We ran transition-state theory on ωB97M-V//r²SCAN+rVV10 (no better than guessing on published processes) on the initial uptake of SiH3(NSi2H6) with no inhibitor on Si(100)-(2×1), with one H on each dimer atom versus methylated amorphous SiO2 (a model of SiOCH), with 2.8 Si-CH3 and 1.4 OH per nm² (precursor at 10 Pa) (remark: r2SCAN+rVV10 missed its lab check on sticking probabilities; first steps on ideal surfaces, not a film's selectivity; one patch of a glass that a learned potential made; the slab may have a lower form; this approach missed its lab check on selectivity) and found that its log₁₀[r_uptake(H-terminated Si)/r_uptake(SiOCH)] at 150 °C is -9.6, its log₁₀[r_uptake(H-terminated Si)/r_uptake(SiOCH)] at 250 °C is -7.9 and its log₁₀[r_uptake(H-terminated Si)/r_uptake(SiOCH)] at 350 °C is -6.7.